PBE0-D3(BJ)//ωB97X-D3(BJ) run on gaseous HfCp2(OH)2, name: bis(cyclopentadienyl)dihydroxohafnium (remark: not checked against measurements) finished: vertical ionization energy = 8.12 eV, adiabatic ionization energy = 7.59 eV
ωB97X-D3(BJ) run on gaseous InBr3⁻, doublet, anion of: indium tribromide finished: In-Br distance (center to ligand) = 2.567 Å, smallest Br-In-Br angle = 107 degrees, largest Br-In-Br angle = 108 degrees
r2SCAN+rVV10 run on wurtzite GaN with Ca on 4.17% of the cation sites and Hf on 4.17% of the cation sites, stress-free, one quasi-random Ga44Ca2Hf2N48 cell (remark: not checked against measurements) finished: electromechanical coupling kt² = 2.8 %
HSE06 run on ZrSiO4 in I41/amd, vacancy of Si, charge -3, spin 1/2, about Cs symmetry, nucleus: O with 1 Si at 1.62 Å and 2 Zr at 2.27 to 2.28 Å, 2.23 Å from the atom with the most spin (remark: this charge is never the stable one) finished: isotropic ¹⁷O hyperfine coupling a = -76.2 MHz, axial ¹⁷O hyperfine coupling b (A∥ = a + 2b) = -13.2 MHz, quadrupole coupling eQVzz/h of ¹⁷O = -3.81 MHz, field-gradient asymmetry η = 0.85, net spin on the atom (in its Voronoi cell) = 0.079 electrons, net s spin on the atom (in its PAW sphere) = 0.009 electrons
r²SCAN run on amorphous In-Ga-Zn oxide (In:Ga:Zn = 1:4:1), Ga atom (bonded to 4 O; 3.04 Å from the defect) at interstitial H (charge +1; as a hydroxyl; nearest metals In at 2.5 Å, In at 2.7 Å, Ga at 3.0 Å, In at 3.2 Å and In at 3.3 Å) (remark: such values missed their lab check; a learned potential made the glass) finished: quadrupole coupling C_Q of ⁷¹Ga = -16.5 MHz, field-gradient asymmetry η = 0.66
r²SCAN run on WSi2 in I4/mmm, C11b structure, in compression along [110], other stresses relaxed (remark: not checked against measurements; approximate; only a few wavevectors were tested) finished: true stress at the first instability (by a soft phonon) = 90.0 GPa, engineering compressive strain at the first instability = 14.1 %
transition-state theory on rev-vdW-DF2//r2SCAN+rVV10 run on amorphous Si3N4 with 4.3 NH2 and 4.3 NH per nm², carrying the product of Ru(dmbd)(CO)3 → Ru(dmbd)(CO)2* + CO, reaction Ru(dmbd)(CO)2* + H2 → Ru(dmbd)(CO)(H2)* + CO (with the co-reactant's H-H bond parted), surface cell area 1.16 nm², p = 10 Pa (remark: not checked against measurements; its edge-sharing tetrahedra may be unusually reactive; one patch of a glass that a learned potential made; the ligand could probably leave far faster unaided; the slab has a lower form; with estimated vibrations) finished: log10 of the net rate per site in s⁻¹, ignoring competing reactions (150 °C) = -22.2, log10 of the net rate per site in s⁻¹, ignoring competing reactions (250 °C) = -17.5, log10 of the net rate per site in s⁻¹, ignoring competing reactions (350 °C) = -14.3, log10 of the net rate per site in s⁻¹, ignoring competing reactions (450 °C) = -11.9
r2SCAN+rVV10 run on otherwise hydrogen-terminated Si(001) 2x1 surface, reaction GeH3* + H* → GeH2* + H2(g) (elimination from an adsorbed fragment; the group's H leaves with the other site's H, and its Ge atom bonds to that site) at the two atoms of one dimer (Si-GeH3 and Si-H), 2.36 nm² surface cell finished: length of the new Ge-Si bond in the product = 2.38 Å
PBE0-D3(BJ)//ωB97X-D3(BJ) run on gas-phase dissociative electron attachment e⁻ + AlH2(NHMe) → AlH(NHMe)⁻ + H (remark: not checked against measurements) finished: thermochemical threshold energy at 0 K = 2.50 eV
r²SCAN run on am-Ga₂O₃, Ga atom (bonded to 5 O; 2.94 Å from the defect) at an O vacancy holding one H (charge -1; as H on metal; the missing O was bonded to 3 Ga; nearest metals Ga at 1.5 Å, Ga at 1.7 Å, Ga at 2.2 Å, Ga at 2.9 Å and Ga at 3.4 Å) (remark: such values missed their lab check; a learned potential made the glass; metals trap two of the electrons, and in HSE06 such forms are almost never as stable as charge +1; includes a lasting rearrangement of the glass) finished: quadrupole coupling C_Q of ⁷¹Ga = 15.9 MHz, field-gradient asymmetry η = 0.15
r²SCAN run on a-InGaZnO₄ (cooling rate 3 K/ps), O atom (bonded to 1 In and 3 Ga; 2.74 Å from the defect) at an O vacancy holding two H (charge +2; as one H on metal and a hydroxyl; the missing O was bonded to 3 In and 1 Zn; nearest metals In at 2.1 Å, In at 2.1 Å, In at 2.6 Å, Zn at 2.7 Å and Ga at 3.2 Å) (remark: not checked against measurements; a learned potential made the glass; without the cell's charged background, about 0.2 eV higher per unit of positive charge; with the core hole its sign may differ) finished: initial-state O 1s binding-energy shift (relative to its element's mean in the defect-free film) = 0.53 eV, initial-state O 1s binding-energy shift (relative to the same atom without the defect) = 0.24 eV
HSE06 run on bixbyite In2O3 in Ia-3, F on O's site next to N on O's site, charge +1, spin 1/2, about C1 symmetry, nucleus: F with 4 In at 2.28 to 2.37 Å, part of the defect, 2.72 Å from the atom with the most spin (remark: in a test radical the isotropic part was over 25% off the all-electron value) finished: principal ¹⁹F hyperfine value (smallest in size) = 13.7 MHz, principal ¹⁹F hyperfine value (middle in size) = 16.4 MHz, principal ¹⁹F hyperfine value (largest in size) = 86.1 MHz, core-polarization part of the isotropic ¹⁹F hyperfine coupling = -13.5 MHz
GGA-PBEsol run on fluorinated rutile GeO2(110), with 5.6 terminal F and 5.6 bridging F per nm², band of the skeletal bend at Ge bonded to two F and four O (mixed with the symmetric Ge-F stretch of F bonded to two Ge; 3 modes per cell), cell area 1.1 nm² (remark: not checked against measurements) finished: infrared intensity (per cell, field normal to the surface) = 61 km/mol
transition-state theory on HSE06-D3(BJ)//r2SCAN+rVV10 run on H/Si(111) surface, H-covered everywhere but the reaction site, reaction Cl* + H* → HCl(g) (recombinative desorption) at two neighbouring top atoms (Ge-Cl and Ge-H), 1.15 nm² surface cell (remark: r2SCAN+rVV10 missed its lab check on barriers; a state with two lone dangling bonds may have a lower, spin-polarized form; the products lie above the transition state; the saddle may be that of another motion) finished: log10 of the rate constant of crossing the barrier in s⁻¹ (400 °C) = -2.1, log10 of the rate constant of crossing the barrier in s⁻¹ (600 °C) = 1.7, log10 of the rate constant of crossing the barrier in s⁻¹ (800 °C) = 4.1, log10 of the rate constant of crossing the barrier in s⁻¹ (1000 °C) = 5.8
HSE06 run on theta-alumina, V(O), charge +1, spin 1/2, on the O site with 3 Al at a mean 1.83 Å, about Cs symmetry, nucleus: Al with 5 O at 1.84 to 1.97 Å, 3.43 Å from the atom with the most spin, mean of 2 alike (remark: this charge is never the stable one) finished: quadrupole coupling eQVzz/h of ²⁷Al = 8.37 MHz, field-gradient asymmetry η = 0.39, net spin on the atom (in its Voronoi cell) = 0.121 electrons, net s spin on the atom (in its PAW sphere) = 0.005 electrons, net p spin on the atom (in its PAW sphere) = 0.011 electrons, net d spin on the atom (in its PAW sphere) = 0.006 electrons
r2SCAN+rVV10 run on dried amorphous SiO2, with strained, exposed Si and 1.4 free OH per nm², C atom (bonded to 3 H and C; C-C 1.47 Å) of intact adsorbed acetone, coverage 0.69 per nm² (remark: one small patch, and a learned potential made the glass; the surface is metastable, as it has a lower form; at best metastable, as a reacted form is lower) finished: shortest bond length C-H = 1.09 Å, longest bond length C-H = 1.10 Å, height above the adsorbate-free surface's top heavy atom = 0.5 Å